formula & symmetry & system & functional & result & experimental value \\
\hline
Ca3La4O9 (20-3) surface & Cc, No. 9 & - & DFT (r2SCAN) & surface formation energy 1.0 J/m^2 & - \\
Ge4Se9 & Pca2_1, No. 29 & - & DD-r2SCANH with spin-orbit coupling & calculated band gap E_g 2.6 eV & - \\
Ca2Ag2Hg & C2/m, No. 12 & - & DFT-PBEsol & ρ_calc 6.97 g/cm³; energy relative to the most stable decomposition products 12 meV per atom; DOS(E_F) 0.47 per eV per atom & - \\
Zr5PdSb3 (10-10) surface & P6_3/mcm, No. 193 & - & DFT (r2SCAN) & WF 4.1 eV & - \\
Ba2SrPd & Immm & (015) surface & DFT (r2SCAN) & surface formation energy 0.4 J/m^2 & - \\
RhZn & Pm-3m & - & DFT (r2SCAN) & bulk elastic modulus 196 GPa & - \\
Ti3GaC2 & P63/mmc & neutral Ga vacancy, Ga-rich & DFT (r2SCAN) & E_form 2.7 eV & - \\
MgTi2N3 (101) surface & Pnma, No. 62 & - & DFT (r2SCAN) & WF 2.7 eV & - \\
Ca2PtRhO6 & C2/m & - & DFT (r2SCAN) & ρ_calc 7.00 g/cm³; energy relative to the most stable decomposition products 0 meV per atom; crystal binding energy relative to isolated atoms 5.09 eV/atom & - \\
AgAl7W12O48 & P1, No. 1 & - & DFT (r2SCAN) & bulk elastic modulus 34 GPa & - \\
TiW3 (001) surface & Immm, No. 71 & - & DFT (r2SCAN) & surface formation energy 3.2 J/m^2 & - \\
Ti3Al & P63/mmc & - & DFT (r2SCAN) & E_form -0.3 eV/atom & formation enthalpy = -101.2 kJ/mol (from fcc Al and alpha-Ti) \\